First-principles data

According to r2SCAN-L, ZrAuGa (#186) has an atomic volume of 18.7 Å^3/atom.

At the PBEsol level, NaLiS (#131) shows a C33 of 65.58 GPa, a C44 of 7.35 GPa, a Poisson's ratio (Voigt–Reuss–Hill average) of 0.321, a polycrystalline longitudinal sound velocity of 5.554 km s⁻¹, a speed of sound (shear waves, polycrystal) of 2.851 km s⁻¹ and a θ_D from the mean sound velocity of 352.7 K.

At the LDA level, TiV3Mo2C3 (P3m1) (remark: doubtful: it includes the strain energy of another functional's geometry) shows a formation enthalpy of -0.46 eV per atom.

At the BEEF-vdW level, Ca3MgCu2 (#123) (+1% equibiaxial strain in (100)) shows an atomic volume of 26.5 Å^3/atom.

At the HSE06 level, Al3NPAs (P3m1) (at 8 GPa) shows a calculated direct band gap of 0.241 eV.

According to LDA, CaCdV2O7 (C2) (remark: doubtful: it includes the strain energy of another functional's geometry) has an alloy formation enthalpy from the C2/m parent compounds Cd2V2O7 and Ca2V2O7 of 2.721 meV/atom.

According to PBEsol, MoReSi (#189) has a C33 of 467.7 GPa, a C44 of 130.2 GPa, a Poisson's ratio (Voigt–Reuss–Hill average) of 0.380, a polycrystalline longitudinal sound velocity of 5.630 km s⁻¹, a speed of sound (shear waves, polycrystal) of 2.478 km s⁻¹ and a θ_D from the mean sound velocity of 345.9 K.

At the revTPSS level, Sn3Ge4C (#156) (uniaxial strain ∥ [0001]: +2%, transverse dimensions constant) (remark: doubtful) shows an electronic density of states near the Fermi level (within about 0.2 eV) of 0.151 states/eV per atom.